Computed values

Co2InSb in P21 (under uniaxial strain of +1.5% in the [001] direction) was studied in PET-MAD-S 1.6 (machine-learned potential), where its V/N equals 15.4 Å^3/atom. ZrMoCN in P3m1 (-3% uniaxial strain along [0001]) was studied in GGA-PBEsol, where its V/N equals 11.3 Å^3/atom. ScTaO4 in P-4m2 was studied in GGA-PBEsol, where its V/N equals 10.3 Å^3/atom. Within MACE-MPA-0 (machine-learned potential), HfGe2SiO8 in C222 is found to have a V/N of 11.1 Å^3/atom. Within r2SCAN meta-GGA, TiVC2 in R-3m is found to have a V/N of 9.5 Å^3/atom. Within GGA-PBE, PbSi5N8 in R-3m (under biaxial strain of +3% in the (0001) plane) is found to have a V/N of 10.1 Å^3/atom. V2Mn5SbO12 in C2/m was studied in PBE+U, where its V/N equals 11.0 Å^3/atom. HfRhGe in P-62m (+1.5% biaxial strain in the (10-10) plane) was studied in r2SCAN meta-GGA, where its V/N equals 16.5 Å^3/atom.